Computed values

- amorphous mixed oxide of indium, gallium and zinc in the atomic proportions 3:1:2, O vacancy (charge +1; the missing O was bonded to 2 In and 1 Ga; nearest metals Ga at 1.7 Å, In at 2.2 Å, In at 2.4 Å, Ga at 3.2 Å and Zn at 3.4 Å): LAK on r2SCAN geometries (remark: not checked against measurements; a learned potential made the glass; it may ionize in a larger cell; this form is never the stable one in HSE06) standard deviation of the whole ESR pattern from In, Ga and H hyperfine splittings 97.6 mT, standard deviation of the whole ESR pattern from In, Ga and H hyperfine splittings (without the nucleus that adds most) 51.7 mT, participation ratio of the spin (as a share of a cell of about 170 atoms) 0.053
- amorphous-phase InGaZnO$_{4}$, O vacancy (charge +1; the missing O was bonded to 3 In; nearest metals In at 1.9 Å, In at 2.0 Å, In at 2.2 Å, Zn at 3.1 Å and In at 3.2 Å): DFT-r2SCAN (remark: not checked against measurements; a learned potential made the glass; it may ionize in a larger cell; this form is never the stable one in HSE06) standard deviation of the whole ESR pattern from In, Ga and H hyperfine splittings 296.6 mT, standard deviation of the whole ESR pattern from In, Ga and H hyperfine splittings (without the nucleus that adds most) 48.2 mT, participation ratio of the spin (as a share of a cell of about 170 atoms) 0.059
- amorphous-phase Ga$_{2}$O$_{3}$, O vacancy (charge +1; the missing O was bonded to 3 Ga; nearest metals Ga at 1.7 Å, Ga at 2.0 Å, Ga at 2.3 Å, Ga at 3.1 Å and Ga at 3.2 Å): DFT-r2SCAN (remark: not checked against measurements; a learned potential made the glass; this form is never the stable one in HSE06) standard deviation of the whole ESR pattern from In, Ga and H hyperfine splittings 126.0 mT, standard deviation of the whole ESR pattern from In, Ga and H hyperfine splittings (without the nucleus that adds most) 5.5 mT, participation ratio of the spin (as a share of a cell of about 180 atoms) 0.024
- amorphous Ga-Zn-O with Ga:Zn = 1:5, O vacancy (charge +1; the missing O was bonded to 4 Zn; nearest metals Zn at 1.8 Å, Zn at 1.9 Å, Zn at 2.4 Å, Zn at 3.0 Å and Zn at 3.1 Å): HSE06 on r2SCAN geometries (remark: not checked against measurements; a learned potential made the glass; this form is never the stable one in HSE06) standard deviation of the whole ESR pattern from In, Ga and H hyperfine splittings 0.3 mT, standard deviation of the whole ESR pattern from In, Ga and H hyperfine splittings (without the nucleus that adds most) 0.3 mT, participation ratio of the spin (as a share of a cell of about 150 atoms) 0.050